Computed values

When an Ir substitutional (Ir$_\text{C}$) in cubic diamond (C) (charge +1) is calculated with DFT (r2SCAN), the on-site force constant of Ir (in any direction) is 55.7 eV/Å².
We ran harmonic transition-state theory on RPBE//rev-vdW-DF2 on H loss from cyclo[CH(O)CH$_{2}$CH$_{2}$CHCHCH$_{2}$CH$_{2}$CH]* to the surface, giving cyclo[CCH$_{2}$CH$_{2}$CHCH(O)CH$_{2}$CH$_{2}$CH]* + H*, on Ir(211) and found that its log10 of the forward rate constant in s⁻¹ (200 °C) is 12.7, its log10 of the forward rate constant in s⁻¹ (300 °C) is 12.8, its log10 of the forward rate constant in s⁻¹ (400 °C) is 12.8 and its log10 of the backward rate constant in s⁻¹ (300 °C, per site at unit coverages) is 6.2.
We ran B2GP-PLYP-D3(BJ)//ωB97X-D3(BJ) on the gas-phase dissociative ionization e⁻ + Ta(OMe) → Ta⁺ + OCH3 + 2 e⁻ (remark: not checked against measurements; spin-contaminated; an atom's spin-orbit lowering may be too small) and found that its thermochemical threshold energy at 0 K is 11.98 eV.
When PCl3 adsorbed on amorphous Si$_{2}$N$_{2}$O surface model with NH$_{2}$, OH and NH groups at respective areal densities of 1.7, 3.4 and 3.4 nm⁻² (1.18 nm² cell, gas at 10 Pa) is calculated with transition-state theory on rev-vdW-DF2//r2SCAN+rVV10 (remark: not checked against measurements; one patch of a glass that a learned potential made; the slab has a lower form), the log10 of the equilibrium fractional coverage by the intact molecule, ignoring reactions (250 °C) is -8.0.
When gaseous WI (name: tungsten monoiodide) is calculated with CCSD(T)//ωB97X-D3(BJ) (remark: not checked against measurements; includes a large, rough spin-orbit shift; a ground state's spin is unsure; probably a little low, as the bonds to iodine come out too short), the anion vertical detachment energy is 1.79 eV.
When the decomposition of surface-bound N$_{2}$H$_{4}$ to surface-bound NH$_{2}$NH and H on Ru(0001) with 11.8 coadsorbed O atoms per nm² (1.02 nm² cell) is calculated with optB88-vdW//rev-vdW-DF2 (remark: the same calculation in rev-vdW-DF2 missed its lab check on clean surfaces' barriers; any barrier to entering the layer is left out), the energy of the transition state relative to the gas-phase reactant is 0.10 eV.
We ran PBEsol + Boltzmann transport on bct In and found that its phonon-limited resistivity at 295 K (along a) is 7.01 μΩ cm, its phonon-limited resistivity at 295 K (along c) is 7.08 μΩ cm and its phonon-limited resistivity at 295 K (averaged over directions) is 7.04 μΩ cm.
We ran rev-vdW-DF2 on cyclo[C(CH$_{2}$CH$_{3}$)(SiCl$_{2}$)CHCHCHCH](ads) on NiSi$_{2}$(111), Si-terminated and found that its net Bader charge on the adsorbate is -1.15 e, its work function change on adsorption (one adsorbate per 1.54 nm²) is -0.20 eV and its highest harmonic wavenumber of the adsorbate is 3095 cm-1.
When the etch step (*Si)2(*SiH)SiH + H2O2(g) → (*Si)2SiH(OH) + *SiH(OH) (H2O2 breaking the Si-Si dimer bond; biaxially strained by +2%) on silicon (100) surface in the 2×1 reconstruction with one hydrogen atom at each end of every dimer (1.23 nm² cell) is calculated with rev-vdW-DF2//r2SCAN+rVV10 (remark: not checked against measurements), the reaction energy (from the separated reactants to the product) is -5.02 eV.
When the gas-phase reaction Ca(allyl)2 → Ca(allyl) + allyl is calculated with CCSD(T)//PBE0-D3(BJ) (remark: not checked against measurements; the program warned about an electronic state), the bond dissociation enthalpy at 298 K is 249.5 kJ/mol.
When AP-stacked bilayer SnS$_{2}$ along the sliding path from AbC AcB to AbC BaC (at +4% biaxial strain, sites lettered from the bottom, anions in capitals) is calculated with r2SCAN+rVV10 (remark: not checked against measurements), the peak interlayer shear stress is 400 MPa, the 2D elastic constant C11 of one layer is 57.3 N/m and the 2D elastic constant C12 of one layer is 12.4 N/m.
When a free pair of neutral lithium and iron atoms (lowest electronic state found, spin-unrestricted) is calculated with scalar-relativistic r2SCAN, the net number of unpaired spins (0.07 Å apart) is 1, the net number of unpaired spins (0.1 Å apart) is 1, the net number of unpaired spins (0.125 Å apart) is 1, the net number of unpaired spins (0.15 Å apart) is 1, the net number of unpaired spins (0.2 Å apart) is 1 and the net number of unpaired spins (0.25 Å apart) is 1.
When the gas-phase dissociative electron attachment e⁻ + BF3(OMe2) → BF2(OMe2)⁻ (as loosely held pieces) + F is calculated with CCSD(T)//ωB97X-D3(BJ) (remark: not checked against measurements), the thermochemical threshold energy at 0 K is 6.54 eV.
When Cl migration by the interstitial mechanism in Pt (Fm-3m) is calculated with RPBE on rescaled r2SCAN geometries (remark: not checked against measurements; run without spin, though r2SCAN would give the crystal moments; the small cell strains the interstitial, raising its energy; the small cell strains the saddle, raising its energy), the migration barrier for diffusion in three dimensions (without zero-point energy) is 0.88 eV and the migration barrier for diffusion in three dimensions (with zero-point energy from r2SCAN) is 0.85 eV.
We ran PBE0-D3(BJ)//ωB97X-D3(BJ) on the gas-phase dissociation Rh(thd)(CO) → Rh(CO) + thd (thd: 2,2,6,6-tetramethyl-3,5-heptanedionato) (remark: not checked against measurements) and found that its bond dissociation energy at 0 K is 3.51 eV.
When gaseous AsF5 (name: arsenic pentafluoride) is calculated with binary-encounter-Bethe (BEB) theory on Hartree-Fock orbitals with an ωB97M-V threshold (remark: not checked against measurements; its ionization threshold is unsure), the total electron-impact ionization cross section at 20 eV is 0.331 Å², the total electron-impact ionization cross section at 30 eV is 2.34 Å², the total electron-impact ionization cross section at 50 eV is 4.96 Å², the total electron-impact ionization cross section at 70 eV is 6.23 Å², the total electron-impact ionization cross section at 100 eV is 6.94 Å² and the total electron-impact ionization cross section at 200 eV is 6.64 Å².